Crystal	Symmetry	System	Theory	Remark	Result
Rb2ZrBr6	Fm-3m, No. 225	-	GGA-PBEsol	-	Voigt–Reuss–Hill shear modulus 6.64 GPa; Young's modulus E in the Hill approximation 16.96 GPa; elastic stiffness coefficient c11 19.02 GPa; elastic stiffness coefficient c12 9.59 GPa; elastic stiffness coefficient c44 8.34 GPa; Poisson's ratio (Voigt–Reuss–Hill average) 0.278
VMoIr10	Imm2	-	SCAN+rVV10	doubtful: it includes the strain energy of another functional's geometry	formation enthalpy -0.3 eV/atom
pyrite-type MgO2	-	Au on the Mg site, 1 in every 16 substituted	r²SCAN	-	total spin magnetic moment of the cell 1 Bohr magnetons; maximum spin magnetic moment on a single atom 0.479 Bohr magnetons
Sc2PSe	R-3m, No. 166	-	DFT-LDA	-	N(E) within ~0.4 eV of EF 0.398 states/eV per atom